Calculated properties

| Crystal | Case | Functional | Remark | Intrinsic activation energy of the surface step, from the adsorbed reactant [eV] |
|---|---|---|---|---|
| the reaction CHOH* → HCO* + H* on Ru(10-11) | - | optB88-vdW//rev-vdW-DF2 | the same calculation in rev-vdW-DF2 missed its lab check | 0.67 |
| reaction MoCp(CO)2(NO)* → Mo(cyclo[CCHCHCHCH])(CO)2(NO)* + H* on Mo(110) precovered with 1.7 (Cp) per nm² | A = 1.75 nm² | optB88-vdW//rev-vdW-DF2 | the same calculation in rev-vdW-DF2 missed its lab check on clean surfaces' barriers; an adsorbed state may be short-lived; it may split as it lands; the barrier may be too high, as the path starts above the reactants' lowest state | 2.41 |